optB88-vdW gives Al_Zn in Pd9CuZn2 (P4/mmm) (1-in-8 replacement) (remark: doubtful: it includes the strain energy of another functional's geometry) a substitutional energy of -1.12 eV.
MACE-MPA-0 (machine-learned potential) predicts that C_P (next to 2 Ga and 2 In) in ordered In0.6Ga0.4P0.4As0.6 (Cm) (1-in-6 replacement) has a substitutional energy of 2.78 eV.
DFT-PBEsol predicts that Zn_Fe in Heusler FeCo2Ge (Fm-3m) (1-in-8 replacement) has a substitutional energy of -0.25 eV.
DFT-PBEsol predicts that Li substituting for Zn (site 3 of 5) in Ca2Zn7In (C222) (1 in 21) has a substitutional energy of -0.07 eV.
DFT-PBEsol predicts that Ag_Ir in Ti4MnIr (P4/mmm) (1-in-4 replacement) has a substitutional energy of 2.20 eV.
r²SCAN+SOC gives Hf_In (10-fold site) in tetragonal InTe (1-in-16 replacement) (remark: doubtful: the cell's symmetry or starting geometry may have kept it from a lower structure) a substitutional energy of 1.47 eV.
DFT-PBEsol predicts that Bi_Mg in MgGa2Te4 (I-4) (1-in-5 replacement) has a substitutional energy of 2.62 eV.
HSE06+D3(BJ) predicts that Cl_S (site 1 of 3) in Ta4MoS3Se7 (Cm) (1-in-9 replacement) has a substitutional energy of -0.49 eV.
rev-vdW-DF2 predicts that Te_Se (site 4 of 4) in TaMo3Se8 (P-6m2) (1-in-24 replacement) has a substitutional energy of 0.67 eV.
DFT-PBEsol gives Ag_Cd in stannite Cu2CdGeSe4 (I-42m) (1-in-5 replacement) (remark: doubtful) a substitutional energy of 0.87 eV.
OFR2 predicts that Cu_Ni in Zr2NiGe2 (C2/m) (1-in-6 replacement) (remark: doubtful: it includes the strain energy of another functional's geometry) has a substitutional energy of 0.69 eV.
vdW-DF3-opt1 predicts that W substituting for Ti (next to 4 Co, 4 Ru and 6 Ti) in Ti3RuCoCu (P4mm) (1 in 12) (remark: doubtful: it includes the strain energy of another functional's geometry) has a substitutional energy of 1.62 eV.